DFT results

Ce3Sb (space group Pm-3m), no spin
functional: DFT (PBE)
mass per unit volume: 8.42 g cm⁻³
cohesive energy: 4.50 eV/atom
density of states at the Fermi level: 4.58 per eV per atom

CoRuBe6 (space group P4/mmm)
functional: r2SCAN meta-GGA
formation enthalpy: -0.17 eV/atom

KAlTiO₄ (space group R3)
functional: r2SCANh
computed band gap: 5.85 eV

KFe₂S₄ (space group I4/m)
functional: r2SCAN meta-GGA
highest magnetic moment on any atom: 2.86 Bohr magnetons
magnetisation μ0M: 0.00 T
modulus of the electron spin polarization P(EF): 0.0 %
ferromagnetic stabilization energy relative to the lowest competing magnetic order: -298 meV per magnetic atom

Ra5Ni5F29 (space group P1)
functional: r2SCAN+U
mass per unit volume: 4.79 g cm⁻³
energy relative to competing phases: 46 meV atom⁻¹

FeRhO₃ (space group P6₃/mmc)
functional: r2SCAN+U
mass per unit volume: 6.36 g cm⁻³
energy relative to competing phases: 46 meV atom⁻¹

ReB (space group Cmcm)
functional: DFT (PBE)
shear modulus: 112.3 GPa
Young modulus: 303 GPa

Bi₂MnGaO₆ (space group Cm)
functional: r2SCAN+U+rVV10
mass per unit volume: 8.27 g cm⁻³
energy relative to competing phases: 51 meV atom⁻¹